With r²SCAN on r²SCAN+rVV10 geometries, we obtain for an unsupported 12-cation-layer HfO2 (110) slab cleaved from the monoclinic P21/c phase (without adsorbed species) (remark: not checked against measurements) a γ_surf (mean of both faces) of 1.66 J/m2, a relative energy with the bulk monoclinic (P21/c) phase set to zero of 327.8 meV per cation and a magnitude of the vacuum-level step across the film of 0.00 eV.
With one-shot HSE06 on r²SCAN+rVV10 orbitals and geometries, we obtain for an unsupported 6-cation-layer slab model of the brookite TiO2 (100) surface (indexed with a = 9.2 Å, b = 5.4 Å, c = 5.1 Å, clean slab biaxially strained by +2%) (remark: not checked against measurements) a γ_surf (mean of both faces, relative to the equally strained crystal) of 0.80 J/m2.
With LDA on r²SCAN+rVV10 geometries, we obtain for a Pbcn Hf0.5Zr0.5O2 (110) slab in vacuum (4 cation layers) (indices in the a, b, c = 5.0, 5.7, 5.2 Å setting, Hf/Zr alternating plane by plane, adsorbate-free) (remark: not checked against measurements) a γ_surf (mean of both faces) of 1.56 J/m2, a relative energy with the bulk monoclinic (P21/c) phase set to zero of 674.0 meV per cation, a parent bulk phase energy with the monoclinic (P21/c) bulk set to zero of 194.3 meV per cation and a magnitude of the vacuum-level step across the film of 0.00 eV.
With LDA on r²SCAN+rVV10 geometries, we obtain for a vacuum-separated ZrO2 (111) slab containing 8 cation planes and constructed from the non-centrosymmetric orthorhombic structure (space group Pca2_1) (polar axis [001], positive face: F⁻ added, negative face: O → F, 1 each per 46 Å²) (remark: not checked against measurements) a γ_surf (mean of both faces, relative to the crystal and free HF and H2O at 0 K) of 0.96 J/m2, an energy above the monoclinic bulk (space group P21/c), with HF and H2O referenced to the free molecules at 0 K of 210.7 meV per cation, a parent bulk phase energy with the monoclinic (P21/c) bulk set to zero of 40.1 meV per cation, a formation energy per surface charge pair from the bare film and HF, with H2O as byproduct (negative values are favorable) of -3.834 eV and a vacuum level difference between the polar faces (positive minus negative) of 0.23 eV.
With LDA on r²SCAN+rVV10 geometries, we obtain for an unsupported slab model of β-Ga2O3(010) built from 10 cation layers of the C2/m crystal (indexed with a = 12.2 Å, b = 3.0 Å, c = 5.8 Å, 3 × (O → 2 F) per 69 Å² surface cell on each side) (remark: not checked against measurements) a γ_surf (mean of both faces, relative to the crystal and free HF and H2O at 0 K) of 0.25 J/m2, an energy relative to the bulk β (C2/m) phase and free HF and H2O at 0 K of 54.1 meV per cation, an energy of the exchange reaction between the bare film and HF, evolving H2O, per O replaced by 2 F (negative if exothermic) of -1.967 eV and a magnitude of the vacuum-level step across the film of 0.00 eV.